Calculated properties

Compound	Space group	Case	experiment	Method	Remark	Calculated E_gap [eV]
VSeTe	-	free-standing 2D crystal, uniaxial strain of +3% parallel to the shortest primitive vector	-	r2SCAN+rVV10	-	0.5
In4PAs3	Cmm2	-	-	HSEsol	-	0.3
MoSiC2	#156	+1.5% [0001] uniaxial strain	-	DFT-r2SCAN	-	0.0
SbSI	#62	initial space group Pna21	optical gap 1.95 eV (paraelectric, 300 K, optical absorption edge)	PBE+D3(BJ)	-	1.6
Mo3KS3	#176	-0.5% isotropic strain within the (0001) plane	-	DFT-PBEsol	-	0.0
Mo3TiSe8	#187	-	-	DFT-HSE06	doubtful: the gap is so narrow that the bands may be crossed or inverted	0.1
GeSi3C3Sn	#6	at 2.5 GPa	-	DFT-r2SCAN	-	0.0
rhombohedral perovskite NbKO3	-	-	-	DFT-PBEsol	-	2.1
MoS2	-	sheet	-	WC	-	1.8
ZnMgGeO4	#74	+2% [100] uniaxial strain	-	HSE06@PBE	-	3.7
InS	#140	+0.75% [110] uniaxial strain	unstrained InS (orthorhombic, Pnnm): band gap 1.9 eV	DFT-r2SCAN	-	0.4
MoW2Ta	#10	+0.75% isotropic strain within the (001) plane	-	RPBE	-	0.0
LiLaW2S8	I-4	-	-	DFT-PBE	-	0.9
PbHgS2	R-3m	at 1 GPa	-	DFT (LDA)	-	0.0
In2Ag2Au3Si3	#6	-	-	DFT-PBEsol	-	0.0
In3P2As	#8	-3% (001) biaxial strain, out-of-plane dimension fixed	-	HSE06@PBE	-	1.2
SnSi4Ge5	I-4m2	-1.5% biaxial strain in the (001) plane	-	DFT-HSE06	doubtful: the step to a band edge, which was taken from another method's bands, may not hold here	0.9
PbBi2SnO6	R3	+2% biaxial strain in the (10-10) plane	-	DFT (LDA)	-	2.0
PbGe3SeSTe2	#6	-	-	HSE06@PBE	-	0.8
beta-Pt2Si	-	+2.4% isotropic strain within the (0001) plane	-	WC	-	0.0
AsP	-	sheet, -0.75% biaxial strain in its plane	-	HSE06@PBE	-	1.0
BiCuBr4	#166	-	-	PBEsol0	-	2.2
NbTaO5	#31	-	-	PBE0@PBE	-	4.8
TaSi3C4	#156	+1.6% [11-20] uniaxial strain	-	GFN1-xTB (tight binding)	-	0.0